Computed values

zincospiroffite (Zn$_2$Te$_3$O$_8$), antisite zinc on the tellurium sublattice, 4e Wyckoff site, (x, y, z) = (0, 0.87, 0.25) by DFT-HSE06 → trap level E$_t$ − E$_v$ (−/2−) 1.51 eV, trap depth E$_c$ − E$_t$ (−/2−) 3.24 eV
ordered Ga$_{0.25}$Al$_{1.75}$O$_3$ (R$\bar{3}$), vacant oxygen site, crystallographic site 18f, atomic coordinates (0.0, 0.16, 0.25) by DD-RSH-CAM (remark: further charges may be stable) → ZPL energy for hole capture by the +1 charge state 4.78 eV, reorganization energy for hole capture by the q = +1 defect 1.57 eV, average vibrational quantum for hole capture by a center of charge +1 72 meV, lower-bound estimate of the Huang–Rhys parameter S for hole trapping in charge state +1 22.0, classical activation barrier to radiationless hole capture at a centre of charge +1 1.64 eV, E$_{em}$ (radiative h⁺ capture, initial charge +1) 3.21 eV
PuNi3-type Co$_3$Gd by DFT-r2SCAN → magnetic moment per atom 0.79 μB/atom [expt.: saturation moment per atom = 0.55 μB]
Ba2SeS (R-3m), (10-14) surface, ending in Ba2SeS over Ba2SeS by r2SCAN+rVV10 → vertical relaxation of surface barium (negative towards the centre of the slab) -0.05 Å, vertical relaxation of surface selenium (negative towards the centre of the slab) 0.01 Å, vertical relaxation of surface sulfur (negative towards the centre of the slab) -0.09 Å
In$_3$BiTe$_6$ (P2$_1$/m), indium self-interstitial, at the chemical potential limit most favorable to the defect by r2SCAN+rVV10 with HSE06 band edges → defect formation energy at the valence band maximum (q = +2) 1.12 eV, defect formation energy at the valence band maximum (q = +1) 0.99 eV, defect formation energy at the valence band maximum (q = 0) 1.23 eV, defect formation energy at the valence band maximum (q = -1) 1.57 eV
Ni$_4$SrO$_8$ (R$\bar{3}$m), neutral vacant strontium site, Sr-rich conditions by r2SCAN+U → ΔE$_f$ 8.73 eV
3R delafossite CuYO$_2$, vacant oxygen site by DD-RSH-CAM (remark: further charges may be stable) → trap level E$_t$ − E$_v$ (2+/+) 1.40 eV, trap depth E$_c$ − E$_t$ (2+/+) 3.59 eV, trap level E$_t$ − E$_v$ (+/0) 1.85 eV, trap depth E$_c$ − E$_t$ (+/0) 3.14 eV
CaNaAsO$_4$ (110) surface (Pnma), terminated by 2 O, with AsO beneath, from the bulk band edges by DFT-HSE06 → ionization potential (IP) 8.39 eV
AgGa3As2Se2 (P-4m2), C on As's site, in the growth that favours it most by r2SCAN with HSE06 band edges → formation energy for E$_F$ in the middle of the band gap 2.03 eV
InScSe$_2$ (0001) surface (R3m), terminated by half a layer of In, with Se beneath by r2SCAN+rVV10 → avg. surface energy γ$_s$ 0.24 J m⁻², azimuthally averaged mean surface stress (tensile > 0) 0.2 N/m
Cd$_2$SO$_6$H$_2$ (C2/c), chlorine-on-oxygen substitution, crystallographic site 8f, atomic coordinates (0.18, 0.13, 0.8) by DFT-HSE06 → trap level E$_t$ − E$_v$ (+/−) 3.96 eV, trap depth E$_c$ − E$_t$ (+/−) 0.61 eV
ordered CdTe$_{0.2}$S$_{0.8}$ (I$\bar{4}$m2), indium-on-cadmium substitution, 4e Wyckoff site, (x, y, z) = (0, 0, 0.19) by DFT-HSE06 → trap level E$_t$ − E$_v$ (+/0) 1.36 eV, trap depth E$_c$ − E$_t$ (+/0) 0.02 eV
211 MAX phase AlZr$_2$C by DFT-r2SCAN → E$_f$ -0.74 eV per atom
anosovite-type Ta$_3$N$_5$, ruthenium-on-tantalum substitution, crystallographic site 8f, atomic coordinates (0, 0.13, 0.56) by r2SCAN with HSE06 band edges → trap level E$_t$ − E$_v$ (−/2−) 1.57 eV, trap depth E$_c$ − E$_t$ (−/2−) 0.66 eV, trap level E$_t$ − E$_v$ (2−/3−) 2.16 eV, trap depth E$_c$ − E$_t$ (2−/3−) 0.07 eV
MgZn3S4 (P-43m), Al on Zn's site, in the growth that favours it most by r2SCAN with HSE06 band edges → formation energy for E$_F$ in the middle of the band gap -0.43 eV
ZrPbO$_3$ (100) surface (Amm2), PbO-terminated, with ZrO$_2$ beneath, from the bulk band edges by DFT-HSE06 → conduction band minimum below the vacuum level 2.28 eV
SrBa$_2$TeO$_6$ (R$\bar{3}$), antimony-on-tellurium substitution, at the chemical potential limit most favorable to the defect by r2SCAN with HSE06 band edges → formation energy for E$_F$ in the middle of the band gap -0.85 eV
BaLiSb (10$\bar{1}$2) surface (P6$_3$/mmc), LiSb-terminated, with 2 Ba beneath, from the bulk band edges by r2SCAN+rVV10 → conduction band minimum below the vacuum level 2.42 eV
tetragonal TiSrO$_3$ (I4/mcm), migration of the hydrogen interstitial, singly positive by DFT-HSE06 → three-dimensional migration energy 0.35 eV
YFe4P12 (Im-3), (110) surface, ending in P over 2 P by DFT-r2SCAN → electron work function 4.82 eV
Ni$_x$Zn$_{1-x}$O (x = 0.75) (Fm$\bar{3}$m), disordered solid solution by r2SCAN+U → mean atomic volume 9.3 Å³ per atom
wurtz-stannite ZnAg$_2$SiS$_4$, nitrogen-on-sulfur substitution, at (0, 0.65, 0.32), Wyckoff 2a by r2SCAN with HSE06 band edges → number of unpaired spins in charge state 0 1, number of unpaired spins in charge state -1 0.00
CaN$_6$ (011) surface (Fddd), N-terminated, with N, N and Ca beneath by DFT-r2SCAN → energy of occupied surface states above the valence band maximum 0.18 eV, half the trace of the surface stress tensor (tensile positive) 0.8 N/m
Sn$_5$Li$_{13}$ (0001) surface (P$\bar{3}$m1), Li-terminated, with Li and Sn beneath by DFT-r2SCAN → electron work function 2.79 eV
MnGa2Cl8 (Pc) by r2SCAN+U+rVV10 → energy per unit area required to peel a layer from the bulk 12.6 meV/Å², energy of exfoliation 50 meV atom⁻¹, ionization potential (IP) of the isolated layer 7.88 eV, χ (monolayer) 3.44 eV
rutile GeO$_2$, neutral vacant oxygen site, net charge 0 by DFT-r2SCAN (remark: this method missed its lab check) → defect formation energy (reference: ½ O$_2$, isolated molecule) 5.04 eV
cubic Y2O3 (Ia-3), Ge on Y's site next to a vacancy of O by DFT-r2SCAN → relative energy of the most stable configuration found at 4.0 Å separation (q = +3, closest pair set to zero) 1.15 eV, relative energy of the most stable configuration found at 4.22 Å separation (q = +3, closest pair set to zero) 1.30 eV, relative energy of the most stable configuration found at 4.47 Å separation (q = +3, closest pair set to zero) 1.12 eV, relative energy of the most stable configuration found at 4.49 Å separation (q = +3, closest pair set to zero) 1.10 eV, relative energy of the most stable configuration found at 4.5 Å separation (q = +3, closest pair set to zero) 1.18 eV, relative energy of the most stable configuration found at 4.51 Å separation (q = +3, closest pair set to zero) 1.24 eV
Cu2CdGeTe2Se2 (C2), self-trapped hole by r2SCAN+rVV10 (remark: no self-trapped carrier was found) → self-trapping energy 0.00 eV
Tb(HCO$_2$)$_3$ (11$\bar{2}$0) surface (R3m), O-terminated, with H, C and O beneath, from the bulk band edges by DFT-r2SCAN (remark: 4f levels left out) → conduction band minimum below the vacuum level 2.15 eV
monoclinic Ho3PrS6 (P21/m, No. 11), point defect N_S, site 2e at 0.39 0.25 0.56, in the growth that favours it most by r2SCAN with HSE06 band edges (remark: further charges may be stable) → defect formation energy at the valence band maximum (q = +1) 2.86 eV, defect formation energy at the valence band maximum (q = 0) 2.17 eV, defect formation energy at the valence band maximum (q = -1) 2.37 eV
CaSeO$_4$ (010) surface (Cmce), O-terminated, with CaSeO$_2$ beneath by DFT-r2SCAN → energy of occupied surface states above the valence band maximum 0.21 eV, half the trace of the surface stress tensor (tensile positive) 0.4 N/m
MoV$_4$Sb$_4$ (110) surface (I4/m), Sb-terminated, with V beneath by DFT-r2SCAN → half the trace of the surface stress tensor (tensile positive) 0.3 N/m